Simulation summary

| formula | space group | case | method | result |
|---|---|---|---|---|
| BaO₉V₄ | P2/c | - | r2SCAN+DMFT at 600 K, paramagnetic | largest instantaneous local magnetic moment along one axis from DMFT 1.60 μ_B; maximum single-axis long-lived local moment of the paramagnetic phase from DMFT 0.97 μ_B |
| CoGa2 | P4/mmm | (111) surface, no spin | r2SCAN+rVV10 | workfunction 4.85 eV |
| Ga₂LaPdPt | P4/nmm | - | r2SCAN | crystallographic density D_x 9.84 g/cc; ΔE vs. competing phases -15 meV per atom; crystal binding energy relative to isolated atoms 4.88 eV per atom; DOS at E_F 0.60 per eV per atom |
| Fe4Zn5 | I4/mmm | - | r2SCAN | E_f -0.01 eV per atom |
| Ni3FeS4 | C2/m | - | r2SCAN | net magnetization 0.25 μB per atom |
| AuIn₁₂La₄ | Im-3m | - | r2SCAN | E_f -0.59 eV per atom |
| NiTeO4 | P21/c | - | r2SCAN+DMFT at 600 K, paramagnetic | largest instantaneous local magnetic moment along one axis from DMFT 1.91 μ_B; maximum single-axis long-lived local moment of the paramagnetic phase from DMFT 1.87 μ_B; E_g (DMFT, paramagnetic) 2.2 eV |
| IrOs₃Sc₂ | P6₃/mmc | - | r2SCAN | crystallographic density D_x 14.28 g/cc; ΔE vs. competing phases 45 meV per atom; crystal binding energy relative to isolated atoms 7.13 eV per atom; DOS at E_F 0.78 per eV per atom |